{"compound": "orthorhombic Al3 Hf2", "space_group": "Fdd2", "method": "PET-OMAD-S (machine-learned potential)", "volume [Å³/atom]": 17.8}
{"compound": "cubic Mn1 Te2", "space_group": "Pa-3", "system": "(001) facet, 6.3 Å thick", "method": "PBEsol", "net magnetic moment [μB/atom]": 1.02}
{"compound": "monoclinic Sb4 Se3 Te3", "space_group": "Cm", "system": "(010) facet, 6.2 Å thick", "method": "MACE-MPA-0 (machine-learned potential)", "surface energy [J/m2]": 0.23}
{"compound": "trigonal Al2 In1 P3", "space_group": "P3m1", "system": "two-dimensional crystal, 1-layer slab", "method": "PBEsol", "calculated band gap [eV]": 0.00}
{"compound": "C15 CaPd2", "space_group": "Fd-3m", "system": "neutral vacancy on the palladium sublattice (V_Pd), Pd-rich limit, 24-atom supercell", "method": "PBE", "remark": "doubtful: it includes the strain energy of another functional's geometry", "formation energy [eV]": 1.57}
{"compound": "trigonal Cd3 S1 Se2", "space_group": "P-3m1", "system": "antimony at the sulfur position (Sb_S), 1-in-4 replacement", "method": "PBEsol", "density of states within about 0.4 eV of the Fermi level [states/eV per atom]": 0.258}
{"compound": "Cu2Zn", "space_group": "I4/mmm", "system": "(100) surface, 6.6 Å film", "method": "PBEsol", "surface energy [J/m2]": 1.70}
{"compound": "Ge2SiC", "space_group": "Pmn21", "system": "neutral H interstitial, 32-atom cell", "method": "PBEsol", "density of states within about 0.4 eV of the Fermi level [states/eV per atom]": 0.249}
{"compound": "monoclinic Hf1 O8 Ti1 V2", "space_group": "Pm", "method": "PBE", "formation energy [eV/atom]": -2.80}
{"compound": "monoclinic C1 Ge2 Si4", "space_group": "Cm", "method": "r2SCAN", "density of states within about 0.4 eV of the Fermi level [states/eV per atom]": 0.052}
{"compound": "orthorhombic Al1 Nb1 O4", "space_group": "Pbcn", "system": "(010) facet, 11.3 Å thick", "method": "r2SCAN", "surface energy [J/m2]": 1.20}
{"compound": "hexagonal C1 Si1", "space_group": "P-6m2", "system": "two-dimensional crystal, 1-layer slab", "method": "LDA", "calculated smallest direct gap [eV]": 2.588, "measured": "bulk C1 Si1 (3C, F-43m): smallest direct gap = 5.8 eV (X5v-X1c critical point transition, assigned with band calculation, reflectivity)"}
{"compound": "tetragonal B2 Be3 O6", "space_group": "P4_2/mnm", "method": "HSE06@PBE", "calculated band gap [eV]": 9.59}
{"compound": "tetragonal O4 Si1 Sn1", "space_group": "I-4", "method": "HSEsol", "calculated band gap [eV]": 5.03}
{"compound": "tetragonal Au4 Ti1", "space_group": "I4/m", "method": "LDA", "remark": "doubtful", "density of states within about 0.2 eV of the Fermi level [states/eV per atom]": 0.482}
{"compound": "Mo1 W4", "system": "(100) surface slab, roughly 13 Å in thickness, a {211} face of the cubic parent, outermost tungsten substituted with ruthenium", "method": "PBEsol", "mean distance to the nearest neighbour [Å]": 2.598, "height between the outermost atoms [Å]": 10.88, "distance from a replaced site to the nearest atom of the rest of the film [Å]": 2.510}